DFT results

* tetragonal BiPd₆Ta [P4/mmm, #123], substitutional Pt on the Pd site (next to 8 Pd and 4 Ta), 1/24 substitution: optPBE-vdW density of electronic states g(E) within roughly 0.4 eV on either side of the Fermi level 0.574 states/eV per atom
* Pb2CdO2I2 [C2/m], sheet, 2 layers: DFT (LDA) computed lowest direct band-gap energy E_dir 2.205 eV
* VPO₅, neutral vacant vanadium site in a sheet, supercell of 28 atoms: r2SCAN+D3(BJ) M_tot per cell 1 μB, largest on-site spin moment 0.340 μB
* Zr2WCrMo2 [C2/m]: PET-OMat-S (machine-learned potential) G_Hill 61.07 GPa, modulus of elasticity (Hill average) 165.2 GPa, maximum zone-centre phonon frequency ω_max of the modelled cell 314.2 1/cm, excess enthalpy over a mechanical mixture of R-3m Zr₂WMo₃ and R-3m Zr₂WCr₃ 6.776 meV per atom, Poisson's ratio (Voigt–Reuss–Hill average) 0.353, isotropic aggregate VP 5.297 km s⁻¹
* monoclinic ZnNiLa₂O₆ [C2/m, #12], neutral interstitial H, 40 atoms per supercell, pure elements as reference: DFT-PBEsol energy of formation 0.16 eV
* stannite CdCu₂GeSe₄ [I-42m, #121]: DFT-HSE06 computed energy of the lowest unoccupied state relative to the highest occupied state 0.863 eV
* tetragonal HgPt(110) [P4/mmm, #123], film 12.6 angstroms in thickness: DFT-PBEsol surface energy γ 1.11 J/m²
* tetragonal AlZn₂MgCa [I-4m2, #119]: vdW-DF2 density of electronic states g(E) within roughly 0.4 eV on either side of the Fermi level 0.499 states/eV per atom
* Ba2PN3 [Cmcm], (110) surface, 16.4 Å film: SCAN EA 1.33 eV
* tetragonal AlAgTe₂ [I-42d, #122], substitutional Ga on the Al site, 1/8 substitution: DFT-r2SCAN substitution energy 0.41 eV
* Bi2Te3-type In₂Te₃, substitutional Ge on the In site, 1/14 substitution: BEEF-vdW (remark: doubtful: it includes the strain energy of another functional's geometry) substitution energy 0.50 eV
* tetragonal Cu₄Au₄Ge [I4/mmm, #139]: PET-MAD-S 1.6 (machine-learned potential) (remark: without LO-TO splitting) top zone-centre optical mode 184 1/cm
* trigonal Ti₂NbBa₃O₉ [P-3m1, #164], neutral vacant Ti site, supercell of 30 atoms: MS-PBEl density of electronic states g(E) within roughly 0.4 eV on either side of the Fermi level 0.592 states/eV per atom
* monoclinic ZnCdMg₂O₄ [Cm, #8], neutral Cd on the Zn site, 32 atoms per supercell, pure elements as reference: DFT-HSE06 (remark: doubtful: it includes the strain energy of another functional's geometry) energy of formation 1.30 eV
* hexagonal CuNi(10-10) [P6₃/mmc, #194], film 8.6 angstroms in thickness: DFT-r2SCAN (remark: doubtful) surface energy γ 1.89 J/m²
* LiVSi2O6 [C2/c], (001) surface, 9.9 Å film: DFT-PBEsol surface energy γ 1.28 J/m²
* hexagonal Mo₃ZrHf₂N₆(10-10) [P-62m, #189], film 13.2 angstroms in thickness: DFT-r2SCAN workfunction 4.17 eV
* AuCu2Zn [Pmmm]: SG4 density of electronic states g(E) within roughly 0.4 eV on either side of the Fermi level 0.289 states/eV per atom
* monoclinic Cd₂MgSTeSe [C2/c, #15]: DFT (LDA) (remark: doubtful: the cell and its end members may not have kept one structure) excess enthalpy over a mechanical mixture of Immm MgCd₂SSe₂ and Immm MgCd₂STe₂ 10.08 meV per atom
* monoclinic HgCd₅S₃Se₃ [Cm, #8]: optPBE-vdW (remark: doubtful: it includes the strain energy of another functional's geometry) heat of formation -0.57 eV atom⁻¹
* Chevrel-phase Mo₃Se₄, substitutional Cu on the Mo site, 1/12 substitution: DFT-r2SCAN cell parameter a 9.707 Å, lattice parameter c 11.15 Å, average distance from the impurity site to the 9 nearest atoms 2.658 Å, change in cell volume per atom -2.705 %
* monoclinic InSb₃Te₆ [Pm, #6]: r2SCAN+D3(BJ) atomic volume 32.4 Å³ per atom
* cubic La₃Sb [Pm-3m, #221], substitutional Ga on the Sb site, 1/8 substitution: PET-OMAD-S (machine-learned potential) substitution energy 1.41 eV
* NbRhO₄, (001) film, approximately 13 Å thick, indexed in the unit cell of the ordered structure: DFT-PBEsol computed energy band gap 0.16 eV